Calculated properties

With Boltzmann equation in PET-MAD, on a structure that the potential relaxed and DFT didn't, we obtain for Rb2LiCoF6 [P-3m1, no. 164] (temperature: 300) an isotropic average of the lattice thermal conductivity κl at 300 K from MLP-based BTE calculations of 1.76 W m⁻¹ K⁻¹, a lattice thermal conductivity along the most conductive direction at 300 K from the Boltzmann transport equation with a machine-learned potential of 2.64 W m⁻¹ K⁻¹, a min. principal κL (300 K, BTE, MLIP) of 1.31 W m⁻¹ K⁻¹, a ratio of largest to smallest principal lattice thermal conductivity at 300 K from the phonon Boltzmann equation with a machine-learnt potential of 2.01, an orientation-averaged phonon thermal conductivity at 300 K excluding phonon-isotope scattering (BTE with MLIP force constants) of 1.78 W m⁻¹ K⁻¹ and a mode-averaged relative phonon linewidth ⟨Γ/ω⟩ (MLFF + BTE, 300 K) of 3.9 %. With DD-r²SCANH with spin-orbit coupling, we obtain for Tl2O (thallium(I) oxide) [P63/mmc, no. 194] a computed energy band gap of 0.66 eV. Calculations on RhNbO4 [I41md] with HSE yield a computed energy band gap of 2.52 eV. Calculations on YRuSiF [P4/nmm, no. 129] with GGA-PBE yield a magnetic moment per atom of 0.00 Bohr magnetons per atom. Calculations on PbAl2I2Br6 [C2/m] with rev-vdW-DF2 yield a computed energy band gap of 2.91 eV. Calculations on Nb2SiAs [P63/mmc, no. 194] with r²SCAN yield a magnetic moment per atom of 0.00 Bohr magnetons per atom. Measurements on InI (Cmcm) find a static permittivity of 26 (orthorhombic, 298 K). With GGA-PBEsol, we obtain for InI (indium(I) iodide) [Cmcm, no. 63] a static relative permittivity of 40.7. With r²SCAN+rVV10, from the Fermi surface, we obtain for La2Os2I [P63/mmc, no. 194] a mean plasma energy ħω_p of 2.22 eV. Calculations on MgAl2B4 [Immm, no. 71] with GGA-PBEsol yield an atomic volume of 9.6 A^3/atom. Calculations on BaBe2N2 [I4/mcm, no. 140] (temperature: 300) with Boltzmann equation in r²SCAN yield an orientation-averaged phonon thermal conductivity at 300 K from r²SCAN Boltzmann transport calculations of 13.20 W m⁻¹ K⁻¹. Calculations on Na2CuInF6 [R3, no. 146] with the learned potential PET-MAD, at its own relaxed structure and not DFT's yield a MLIP-relaxed volume of 13.45 A^3/atom, a formation energy of the structure optimised solely with a machine-learnt potential of -2.549 eV per atom and a ML-predicted energy above hull at the ML-relaxed geometry of 60 meV/atom. With r²SCAN+rVV10, we obtain for Bi2O2(CN2) [Cmce, no. 64] (remark: without LO-TO splitting) a top zone-centre optical mode of 1982 cm-1. Calculations on Zn4PTe2I [I-4, no. 82] with a fit to the RPA's screening (on r²SCAN's bands) yield a screening wavenumber of 1.18 Å⁻¹. With rev-vdW-DF2, we obtain for LiBiTe2 [P-3m1, no. 164] a formation energy with respect to competing phases of 8 meV/atom. Calculations on CeRu3C [Pm-3m, no. 221] with r²SCAN yield a computed energy band gap of 0.00 eV. Calculations on BiBr (bismuth monobromide) [Cmcm, no. 63] with r²SCAN+rVV10 yield an E_form of -0.46 eV per atom.